[PBEsol] alpha-cristobalite SiO2 (101) surface carrying 4.9 × 10¹⁴ single silanols/cm², band of the Si-O stretch of OH bonded to Si (mixed with the bend of OH bonded to Si; motion of the slab's own bonds; 3 modes per cell) at the reacting site before the step O-H* + MoOCl4 → O-MoOCl3* + HCl, 1.6 nm² cell (remark: such values missed their lab check in r2SCAN+rVV10): intensity-weighted mean harmonic frequency = 890 cm-1
[r2SCAN+rVV10] Si(110) covered with hydrogen except at the reacting site, band of the torsion of SiH bonded to Ge (mixed with the bend of H bonded to two Si; one mode per cell) at the reacting site after the step SiH3* → SiH* + H2(g) (at two bonded surface atoms (Ge-SiH3 and Ge-H)), 1.3 nm² cell (remark: the product may have lower forms): harmonic frequency = 528 cm-1, ν̃_harm with H replaced by ²H = 385 cm-1
[r2SCAN+rVV10] β-Si3N4(0001) with surface densities of 6.0 nm⁻² for NH2 and 6.0 nm⁻² for NH, band of the Si-Cl stretch of Cl bonded to Si (mixed with the torsion of NH2 bonded to Si; skeletal bend at Si bonded to two C, Cl and N; one mode per cell) at the reacting site after the step N-H* + SiMe3Cl → N-SiMe2Cl* + CH4, 1.5 nm² cell (remark: such values missed their lab check in r2SCAN+rVV10; the product may have lower forms; less sure, as it couples to atoms that were held): harmonic frequency = 460 cm-1, ν̃_harm with H replaced by ²H = 439 cm-1